Calculated properties

Calculations on Pt_Co (next to 4 Mn and 8 Ni) in tetragonal MnFeCo2Ni4 in P4/mmm (1 in 8) with MS0 (remark: doubtful: it includes the strain energy of another functional's geometry) yield a substitution energy E_sub of -0.70 eV.

Calculations on Zn_In in chalcopyrite AIS in I-42d (1 in 8) with vdW-DF3-opt1 (remark: doubtful: it includes the strain energy of another functional's geometry) yield a substitution energy E_sub of 0.49 eV.

Calculations on Li_Pb (site 1 of 2) in monoclinic PbCdSe2 in C2/m (1 in 12) with DFT-PBEsol yield a substitution energy E_sub of -0.67 eV.

With DFT (r2SCAN), we obtain for Cr_Ti in Heusler TiCo2Al in Fm-3m (1 in 8) a substitution energy E_sub of 1.47 eV.

With DFT (r2SCAN), we obtain for Li_Mg in hexagonal Mg2Cu3Ge in P63/mmc (1 in 12) a substitution energy E_sub of -0.05 eV.

Calculations on Hf_Sc in tetragonal ScMnAsO in P4/nmm (1 in 8) with DFT (LDA) (remark: doubtful: it includes the strain energy of another functional's geometry) yield a substitution energy E_sub of 0.35 eV.

With DFT-PBEsol, we obtain for Sb substituting for Se (5-fold site) in RbKFe2Se4 in C2 (1 in 16) (remark: doubtful) a substitution energy E_sub of 1.82 eV.

Calculations on Sb_Si (next to 4 Mo, 1 Si and 4 Ti) in monoclinic Ti2Mo3Si4 in P21/c (1 in 16) with hybrid DFT (HSE06) yield a substitution energy E_sub of 2.04 eV.

Calculations on Sb_Zn in tetragonal Zn4SnGeO8 in I-4m2 (1 in 8) with DFT (LDA) (remark: doubtful: it includes the strain energy of another functional's geometry) yield a substitution energy E_sub of 2.85 eV.

With DFT-PBEsol, we obtain for Pt_Rh in triclinic Sr5RhAg2 in P-1 (1 in 4) a substitution energy E_sub of -1.43 eV.

Calculations on Li substituting for Cu (site 2 of 5) in Y2Cu7Al in P-4m2 (1 in 28) with DFT-PBEsol yield a substitution energy E_sub of 0.12 eV.

Calculations on Cd substituting for Cu in Sr3Ni4Cu4 in I-42m (1 in 12) with DFT (r2SCAN) yield a substitution energy E_sub of -0.30 eV.

With rev-vdW-DF2, we obtain for Cu_Hf (6-fold site) in tetragonal Hf3Si2 in P4/mbm (1 in 18) (remark: doubtful: it includes the strain energy of another functional's geometry) a substitution energy E_sub of 2.98 eV.

Calculations on As substituting for Te (site 1 of 6) in ScBi2SbTe6 in Pm (1 in 24) with rVV10 (remark: doubtful) yield a substitution energy E_sub of 0.97 eV.

Calculations on N_S (site 4 of 5) in monoclinic Sn3PtS7Se in Cm (1 in 14) with DFT (LDA) (remark: doubtful: it includes the strain energy of another functional's geometry) yield a substitution energy E_sub of 2.63 eV.

Calculations on B_Si (site 3 of 9) in monoclinic ordered Sn0.4375Si0.5625 in Cm (1 in 27) with DFT (LDA) (remark: doubtful: it includes the strain energy of another functional's geometry) yield a substitution energy E_sub of 0.71 eV.